Calculated properties

low-density amorphous structure of InGaZnO4 at 4.75 grams per cubic centimetre, O atom (bonded to 3 In; 3.28 Å from the defect) at an O vacancy holding one H (charge +1; as H on metal; the missing O was bonded to 3 In; nearest metals In at 2.2 Å, In at 2.2 Å, In at 3.0 Å, Zn at 3.2 Å and In at 3.7 Å) by HSE06 on r2SCAN geometries (remark: such values missed their lab check; a learned potential made the glass; the sign means little, as η is near 1) => C_Q(¹⁷O) -4.22 MHz
a 6-atom Ir cluster on α-cristobalite SiO2(101) with 4.9 Cl per nm² by r2SCAN+rVV10 (remark: this method missed its lab check; reactions weren't searched for, so a lower one may exist) => energy of the configuration with broken surface bonds relative to the lowest-energy intact one -3.41 eV
pristine TiN(100), surface Ti atom (bonded to 5 N, and to Cl of the adsorbate; 0.1 Å above the adsorbate-free surface's top heavy atom; one of 2 alike) beside the adsorbed product of the step MoO2Cl* → MoO2* + Cl* (earlier: MoO2Cl2 dissociates at its bond to Cl), coverage 0.86 per nm² by r2SCAN on r2SCAN+rVV10 geometries (remark: the product may have lower forms) => Q_Bader of Ti (ground state) 1.94 e, atoms-in-molecules (AIM) charge on Ti with the core vacancy present and its charge counted 1.57 e
amorphous Al2O3 with 7.2 F per nm², surface O atom (bonded to 3 Al; 3.7 Å below the adsorbate-free surface's top heavy atom) beside reacted GaMe3 (split into C2H6Ga (on F) and CH3 (on Al)), coverage 0.90 per nm² by r2SCAN on r2SCAN+rVV10 geometries (remark: one small patch, and a learned potential made the glass; the surface is metastable, as it has a lower form; other products may be lower) => Q_Bader of O (ground state) -1.66 e, atoms-in-molecules (AIM) charge on O with the core vacancy present and its charge counted -0.94 e
surface reaction MoO(OH)(ads) + H(ads) → MoO(ads) + H2O(ads) on Mo(111) by harmonic transition-state theory on optB88-vdW//rev-vdW-DF2 (remark: the same calculation in rev-vdW-DF2 missed its lab check on barriers; the saddle is only one stage's, and another may be higher; DFT didn't follow the whole path) => log10 of the forward rate constant in s⁻¹ at 200 °C, per site at unit coverages -7.6, log10 of the forward rate constant in s⁻¹ at 300 °C, per site at unit coverages -3.9, log10 of the forward rate constant in s⁻¹ at 400 °C, per site at unit coverages -1.4, log10(k_rev/s⁻¹) at 300 °C, per site at unit coverages 8.8
reaction [Zr(OH)4(H2O)2] + C3H7NO2 ⇌ [Zr(C3H6NO2)(OH)3(H2O)] + 2 H2O in aqueous solution, ligand, in any protonation state: L-alaninate by r2SCAN-D4/SMD//B3LYP-D4 with 12 explicit outer waters (remark: not checked against measurements, and ωB97M-V/SMD's mean absolute error on binding constants is 1.8 log units) => log10(Keq) at T = 25 °C 0.6
acetic acid adsorbed on Si(100)-(2×1), with one OH and one H on each dimer, and every OH on the same side of the row, coverage 0.85 per nm², intact by CCSD(T)-corrected RPA+rSE//r2SCAN+rVV10 (remark: not checked against measurements; at best metastable, as a reacted form is lower in r2SCAN+rVV10) => adsorption energy, defined as E(adsorbate/surface) − E(surface) − E(free adsorbate) -0.73 eV
a-HfO2 with a surface OH coverage of 6.7 per nm², reaction C5H7O2* + H2 → Hacac + H* at a full inhibitor layer of acetylacetone (enol) (bound by Hacac + OH* → C5H7O2* + H2O; 3.3 per nm²), 1.19 nm² cell, gas at 10 Pa by transition-state theory on HSE06-D3(BJ)//r2SCAN+rVV10 (remark: r2SCAN+rVV10 missed its lab check on layers' densities and losses; a lower path may exist; no saddle was found; one patch of a glass that a learned potential made) => log10 of the reactive uptake coefficient at 250 °C -19.0
INT2 for aqueous HF-assisted Si–N hydrolysis of the Si3N4 model cluster SiF3-NHSiH3, 3 further explicit waters, etchant at 1 mol/L, associative path; at this point: adduct by ωB97M-V/SMD//B3LYP-D4 => WBI of the Si–N bond to the leaving group 0.44, IAO atomic charge at the Si centre 2.01 e, charge of the departing N atom in the intrinsic atomic orbital basis -0.95 e, bond order (Wiberg) of the new Si–O linkage 0.73
HF adsorbed on bare Re(0001), coverage 0.95 per nm², intact by r2SCAN+rVV10 => shortest bond length between an F atom of the adsorbate and an Re atom of the surface 2.52 Å, largest change in F-H bond length on adsorption 0.023 Å
ordered Hf0.5Zr0.5O2 in #4, As replacing O, an ordered alloy, on the 2a site with 2 Zr + 1 Hf + 1 O neighbours at a mean 2.21 Å by r2SCAN => dNN(As–O) at q = +7 1.82 Å, displacement of As from the lattice site in charge state +7 1.75 Å, dNN(As–O) at q = +5 1.81 Å, displacement of As from the lattice site in charge state +5 1.57 Å, dNN(As–O) at q = +3 1.82 Å, displacement of As from the lattice site in charge state +3 0.99 Å
reaction SiF2I2* → SiF2I* + I* on Ru/Si-terminated CsCl-type RuSi(110) by harmonic transition-state theory on RPBE//rev-vdW-DF2 (remark: an adsorbed state has a lower form, perhaps behind a barrier; it probably has a faster way to split; the reactant is unbound in this method, so this means little) => log10 k_fwd (s⁻¹) at 200 °C 10.8, log10 k_fwd (s⁻¹) at 300 °C 11.3, log10 k_fwd (s⁻¹) at 400 °C 11.6
amorphous Si3N4 with NH2 and NH surface densities of 4.3 and 4.3 nm⁻², respectively, surface N atom (bonded to 2 H and Si, and to Hf of the adsorbate; 0.1 Å above the adsorbate-free surface's top heavy atom) beside intact adsorbed HfF4, coverage 0.86 per nm² by r2SCAN on r2SCAN+rVV10 geometries (remark: one small patch, and a learned potential made the glass; the surface is metastable, as it has a lower form) => Q_Bader of N (ground state) -1.65 e, atoms-in-molecules (AIM) charge on N with the core vacancy present and its charge counted -1.44 e
HF-assisted B–F bond hydrolysis in aqueous [B(OH)F2-F]⁻, 3 further explicit waters, etchant at 1 mol/L, dissociative path by r2SCAN-D4/SMD//B3LYP-D4 (remark: this method missed its lab check; rough, as its top isn't a saddle) => Gibbs free energy barrier at 25 °C (largest rise from the reactants or any preceding minimum) 76.3 kJ mol⁻¹, log₁₀(k_TST/s⁻¹) per bond (25 °C, [etchant] = 1 M) -0.6
Si3N4/Si(001), N atom (bonded to 2 Si at 1.64 to 1.68 Å with an angle of 130°; 0.2 Å into the amorphous Si3N4 from the interface) in a stack by HSE06 ΔSCF (remark: atoms' shifts narrowly missed their lab check; one small model of the interface) => N 1s core-level shift with respect to the mean binding energy in the a-Si3N4 interior -2.26 eV
hydrogen interstitial (H_i) in a-In-Ga-Zn-O with In:Ga:Zn = 4:2:3, 168-atom sample no. 3, Fermi level at the conduction band minimum, against ½H2 by DD-PBE0 (remark: a learned potential made the glass; not checked against measurements; includes a lasting rearrangement of the glass) => minimum formation energy across sites in the -1 charge state (O–H configuration with two electrons trapped nearby) -1.05 eV